Simulation summary

Task: estimate the rev-vdW-DF2 result for an ordered monolayer of the alkyne C8H6 (R-C≡CH → RCC* + ½ H2, R = phenyl) on unfunctionalized TiN(100) (surface density 4.48 molecules per nm², 2 in each cell) (remark: this kind of calculation missed its lab check).
Answer: monolayer height, measured from the uncoated surface's highest atom to the molecules' highest atom with H omitted 6.9 Å

Q: What does rev-vdW-DF2 give for an ordered monolayer of the amine C8H19N (R-NH2 → RNH2*, R = octyl) on clean Ta(110) (surface density 3.72 molecules per nm², 2 in each cell) (remark: this kind of calculation missed its lab check)?
A: The monolayer height, measured from the uncoated surface's highest atom to the molecules' highest atom with H omitted is 9.0 Å.